RPBE predicts that the coincidence interface of Cu(111) with Ta-terminated trigonal Ta2N(0001) (matched at 13:9 surface cells, rotated by 13.9°, Ta2N strained by -1.2% and -1.2%) (remark: the same calculation in r2SCAN missed its lab check; an idealized interface) has a work of adhesion of the interface of 3.21 J/m2.